First-principles data

short-circuited Ru(0001)/Pca2_1-Hf0.5Zr0.5O2(111)/Ru(0001) heterostructure, 6 cation planes thick, ordered alloy, hcp Ru strained to fit the film, abrupt single-domain model, polarization counted from cubic fluorite, with Ta in place of all the outermost cations and 1/2 O added for each outermost cation at its top interface, at the bottom electrode | LDA on r2SCAN+rVV10 geometries (remark: the same calculation in r2SCAN+rVV10 missed its lab check; includes any change in the interface's bonding) | ferroelectric modulation of the electron barrier height (polarisation away from minus towards the electrode): -0.32 eV
short-circuited Hf(0001)/wurtzite AlN(0001)/Hf(0001) capacitor, 8 cation planes thick, hcp Hf strained to fit the film, single domain | r2SCAN+rVV10 (remark: this method missed its lab check; an interface reacted; includes any change in the interface's bonding) | ferroelectric modulation of the electron barrier height (polarisation away from minus towards the electrode): -0.41 eV | change in electron Schottky barrier height on polarization reversal, scaled to a thick film (P away from minus toward the electrode): -0.41 eV | effective electrode screening length (λ_eff): -0.013 Å
a shorted capacitor of polar (Pca21) Hf0.5Zr0.5O2 (001) between Mo(110) electrodes, 8 cation planes thick, ordered alloy, bcc Mo strained to fit the film, abrupt single-domain model, polarization counted from cubic fluorite, with La in place of all the outermost cations and 1/2 O removed for each outermost cation at its top interface, at the bottom electrode | PBEsol with a finer k-mesh on r2SCAN+rVV10 geometries (remark: the same calculation in r2SCAN+rVV10 missed its lab check; includes any change in the interface's bonding) | ferroelectric modulation of the electron barrier height (polarisation away from minus towards the electrode): 0.14 eV
short-circuited metal-insulator-metal stack (metal: Pt(111), insulator: wurtzite Al0.67Sc0.33N(0001)), 16 cation planes thick, ordered alloy with zigzag chains of the rarer cation, fcc Pt strained to fit the film, abrupt single-domain model | TASK on r2SCAN+rVV10 geometries (remark: the same calculation in r2SCAN+rVV10 missed its lab check; includes any change in the interface's bonding) | ferroelectric modulation of the electron barrier height (polarisation away from minus towards the electrode): -0.34 eV
a shorted capacitor of tetragonal (P4mm) PbTiO3 (001) between Pt(001) electrodes, 17 cation planes thick, ending in PbO, fcc Pt strained to fit the film, abrupt single-domain model, with Sr in place of all the outermost cations at its top interface, at the top electrode | PBEsol with a finer k-mesh on r2SCAN+rVV10 geometries (remark: the same calculation in r2SCAN+rVV10 missed its lab check; carriers spilled into the film in r2SCAN+rVV10, so barriers and fields reflect a pinned band edge, not the interface; includes any change in the interface's bonding) | ferroelectric modulation of the electron barrier height (polarisation away from minus towards the electrode): 1.57 eV
a shorted capacitor of wurtzite Al0.67Sc0.33N (0001) on Ti-ended TiN(111) and under Ru(0001), 8 cation planes thick, ordered alloy with zigzag chains of the rarer cation, rock-salt TiN and hcp Ru strained to fit the film, abrupt single-domain model, at the top electrode | PBEsol on r2SCAN+rVV10 geometries (remark: the same calculation in r2SCAN+rVV10 missed its lab check; the bottom electrode is strained by up to 5.6%; includes any change in the interface's bonding) | ferroelectric modulation of the electron barrier height (polarisation away from minus towards the electrode): -0.05 eV
(0001)-oriented wurtzite AlN between short-circuited nitrogen-terminated HfN(111) electrodes, 8 cation planes thick, rock-salt HfN strained to fit the film, abrupt single-domain model | TASK on r2SCAN+rVV10 geometries (remark: the same calculation in r2SCAN+rVV10 missed its lab check; includes any change in the interface's bonding) | ferroelectric modulation of the electron barrier height (polarisation away from minus towards the electrode): -1.77 eV
short-circuited metal-ferroelectric-metal capacitor of P4mm BaTiO3(001) with RuO2-terminated SrRuO3(001) as the metal, 13 cation planes thick, ending in BaO, cubic perovskite SrRuO3 strained to fit the film, abrupt single-domain model | spin-polarized r2SCAN+rVV10 on geometries relaxed without spin (remark: the same calculation in r2SCAN+rVV10 missed its lab check; sensitive to spin; includes any change in the interface's bonding) | ferroelectric modulation of the electron barrier height (polarisation away from minus towards the electrode): 0.52 eV
short-circuited metal-ferroelectric-metal capacitor of P4mm PbZr0.5Ti0.5O3(001) with MoO2-terminated SrMoO3(001) as the metal, 17 cation planes thick, ending in PbO, ordered alloy, cubic perovskite SrMoO3 strained to fit the film, abrupt single-domain model | PBEsol with a finer k-mesh on r2SCAN+rVV10 geometries (remark: the same calculation in r2SCAN+rVV10 missed its lab check; sensitive to spin; carriers spilled into the film in r2SCAN+rVV10, so barriers and fields reflect a pinned band edge, not the interface; includes any change in the interface's bonding) | ferroelectric modulation of the electron barrier height (polarisation away from minus towards the electrode): 0.93 eV
short-circuited metal-insulator-metal stack (metal: Cr(110), insulator: wurtzite GaN(0001)), 8 cation planes thick, bcc Cr strained to fit the film, single domain | PBEsol on r2SCAN+rVV10 geometries (remark: the same calculation in r2SCAN+rVV10 missed its lab check; an interface reacted; sensitive to spin; carriers spilled into the film in r2SCAN+rVV10, so barriers and fields reflect a pinned band edge, not the interface; includes any change in the interface's bonding) | ferroelectric modulation of the electron barrier height (polarisation away from minus towards the electrode): -1.42 eV
(0001)-oriented wurtzite Al0.67Sc0.33N between short-circuited vanadium-terminated VN(111) electrodes, 8 cation planes thick, ordered alloy with zigzag chains of the rarer cation, rock-salt VN strained to fit the film, abrupt single-domain model | r2SCAN+rVV10 (remark: this method missed its lab check; an electrode reconstructed; includes any change in the interface's bonding) | ferroelectric modulation of the electron barrier height (polarisation away from minus towards the electrode): -0.80 eV | change in electron Schottky barrier height on polarization reversal, scaled to a thick film (P away from minus toward the electrode): -0.75 eV | effective electrode screening length (λ_eff): -0.031 Å
a shorted capacitor of polar (Pca21) Hf0.5Zr0.5O2 (001) between W(110) electrodes, 8 cation planes thick, ordered alloy, bcc W strained to fit the film, single domain, polarization counted from cubic fluorite, with Si in place of all the outermost cations at its top interface, at the bottom electrode | TASK on r2SCAN+rVV10 geometries (remark: the same calculation in r2SCAN+rVV10 missed its lab check; an interface reacted; includes any change in the interface's bonding) | ferroelectric modulation of the electron barrier height (polarisation away from minus towards the electrode): -0.56 eV